Computed values

## B3 zinc oxide
PBE0@PBE results
calculated bandgap energy: 3.1 eV
lab value: band gap 3.27 eV (zinc blende)

## Hf2Zr2C3 [R3m], neutral C vacancy (site 2 of 3), 28-atom cell, from the pure elements
GGA-PBEsol results
formation energy E_f: 2.0 eV

## rhombohedral ordered CdSe0.2Te0.8 [R3m], Sb-on-Te substitution (site 4 of 4), doped with 25% antimony
GGA-PBE results
remark: doubtful
M_tot per cell: 0.168 μB
maximum atom-resolved spin moment: 0.053 μB

## Ag3Al [Pmmn], (100) surface, 6.9 Å film
r²SCAN results
remark: doubtful
electronic DOS in a window of about ±0.2 eV centered on the Fermi energy: 0.455 states/eV per atom